Computed values

Calculations on HfRuFeAl (space group #216) with hybrid DFT (HSE06) yield a calculated band gap of 0.00 eV.
Calculations on Y<sub>3</sub>LuB<sub>4</sub> (space group #8) ((001) biaxial strain, ε = -1.6%) with DFT (PBEsol) yield a density of states within about 0.2 eV of the Fermi level of 0.632 states/eV per atom, an energy relative to the unstrained cell of 6.014 meV/atom and a mean in-plane stress, positive in tension of -3.553 GPa.
Calculations on VAu<sub>3</sub> (space group #123) with DFT (PBEsol) (remark: not the ground state; doubtful) yield a bulk modulus of 183 GPa.
With DFT (r2SCAN), we obtain for CaAu<sub>5</sub> (space group #216) (lattice parameters set to SrAu<sub>5</sub> values) an electron-phonon coupling constant λ of 0.755 and an electrons' mean free path at 300 K of 4.636 nm.
With HSE12s, we obtain for InGa<sub>5</sub>BN<sub>7</sub> (space group #160) a mean electron effective mass of 0.24 m_e.
With PET-MAD-S 1.6 (machine-learned potential), we obtain for In6P5N (space group C222) (remark: without LO-TO splitting) a highest zone-center phonon frequency of 456 cm-1.
Calculations on MnCo<sub>2</sub>Al<sub>3</sub> (space group #65) with hybrid DFT (HSE06) (remark: not the ground state) yield a density of states within about 0.4 eV of the Fermi level of 0.259 states/eV per atom and a largest spin moment on one atom of 3.663 μB.
With hybrid DFT (HSE06), we obtain for ordered AlP<sub>0.6</sub>As<sub>0.4</sub> (space group #160) a calculated smallest direct gap of 3.136 eV.
Calculations on GaPbIO<sub>6</sub> (space group #149) ((0001) biaxial strain, ε = +1%) with GW (G0W0@HSE06) yield a calculated band gap of 4.31 eV.
With DFT (PBEsol), we obtain for Ga<sub>3</sub>NAs<sub>2</sub> (space group #119) ((001) biaxial strain, ε = +1%) a volume of 18.5 Å³/atom.
With GFN1-xTB (tight binding), we obtain for Al<sub>4</sub>NPAs<sub>2</sub> (space group #115) a lowest optical phonon at the zone centre (negative if imaginary) of 56.66 cm⁻¹.
Calculations on Cs<sub>2</sub>MgCdAsP (space group #24) with DFT (r2SCAN) yield a mean electron effective mass of 0.25 m_e.
Calculations on CoNiAl2 (space group Pmc21) with PET-OMat-S (machine-learned potential) yield a formation energy of -0.46 eV/atom.
Calculations on MnFe2Ni (space group R-3m) with DFT (PBEsol) (remark: doubtful) yield a density of states within about 0.2 eV of the Fermi level of 1.291 states/eV per atom, a mean Fermi velocity of 2.922 10⁵ m/s, a spin polarisation near the Fermi level of -8.53 %, a shear modulus (Hill average) of 136.1 GPa, a Young's modulus (Hill average) of 338.6 GPa and an elastic constant C11 of 450.8 GPa.
Calculations on Mg2IrSi2 (space group P4/mbm) with hybrid DFT (HSE06) yield a density of states within about 0.2 eV of the Fermi level of 0.117 states/eV per atom.
Calculations on Ba<sub>2</sub>SeH<sub>2</sub> (space group #164) with mBEEF yield a volume of 28.1 Å³/atom.
Calculations on Rh2NiZn4 (space group I4/mmm) with HISS yield a calculated band gap of 0.00 eV.
Calculations on PbZn5S4Te2 (space group Cm) with hybrid DFT (HSE06) yield a formation energy of -0.68 eV/atom.
With DFT (PBEsol), we obtain for BaSiF<sub>6</sub> (space group #166) (remark: without LO-TO splitting) a highest zone-center phonon frequency of 709 cm-1.
Calculations on Ba<sub>3</sub>Sc<sub>2</sub>ZrO<sub>9</sub> (space group #164) ((11-20) biaxial strain, ε = +3%) with MACE-MPA-0 (machine-learned potential) yield an energy relative to the unstrained cell of 15.18 meV/atom and a mean in-plane stress, positive in tension of 5.101 GPa.
Calculations on NbV3Au4Al4 (space group C2/m) with DFT (r2SCAN) (remark: not the ground state) yield a calculated band gap of 0.00 eV.
With DFT (PBEsol), we obtain for V3Mo3Ge2 (space group R32) (remark: without LO-TO splitting) a highest zone-center phonon frequency of 316 cm-1.
With AM05, we obtain for Ga3NP2 (space group Imm2) a volume of 16.8 Å³/atom.
With r2SCAN+D3(BJ), we obtain for ZnTe (space group P-3m1) a density of 5.694 g/cm³, a mean distance to the nearest neighbour of 2.643 Å, a lattice constant a of 4.266 Å and a mean distance from the Zn site to its 7 nearest neighbours of 2.842 Å. When ZnTe (F-43m) is measured, the density is 5.636 g/cm³ (300 K).
Calculations on MgHfO<sub>3</sub> (space group #148) with LDA (VWN) (remark: doubtful) yield a hole mass (harmonic mean over directions) of 2.044 m_e.
Calculations on ordered Zr<sub>0.25</sub>Ti<sub>0.75</sub>Si (space group #8) (uniaxial strain ε = +1% along [100]) with DFT (r2SCAN) (remark: without LO-TO splitting) yield a highest zone-center phonon frequency of 467 cm-1.
Calculations on Ni2Te (space group P63/mmc) with HISS yield a calculated band gap of 0.00 eV.
Calculations on CaThI<sub>2</sub>Br<sub>4</sub> (space group #5) with rev-vdW-DF2 (remark: doubtful: it includes the strain energy of another functional's geometry) yield an energy of mixing from CaThI6 and CaThBr6 in the C2/m structure of -0.766 meV/atom.
Calculations on YCoAl5 (space group P4/mmm) with PBEsol+DMFT yield a largest lasting moment of a d shell in the paramagnet of 0.042 μB, a largest instantaneous moment of a d shell of 1.324 μB and a mass enhancement of the quasiparticles of 1.086.
Calculations on ZnS (space group P63mc) (+3% biaxial strain in the (0001) plane) with SevenNet-0 (machine-learned potential) yield an energy relative to the unstrained cell of 15.31 meV/atom and a mean in-plane stress, positive in tension of 3.886 GPa.
Calculations on SrAuP (space group #187) with DFT (PBEsol) yield an elastic constant C13 of 34.99 GPa, an elastic constant C33 of 97.99 GPa, an elastic constant C44 of 32.64 GPa, a Poisson's ratio (Hill average) of 0.275, a longitudinal speed of sound in a polycrystal of 4.039 km/s and a transverse speed of sound in a polycrystal of 2.250 km/s.
Calculations on YGe<sub>3</sub> (space group #221) with TM yield a density of states within about 0.2 eV of the Fermi level of 0.503 states/eV per atom.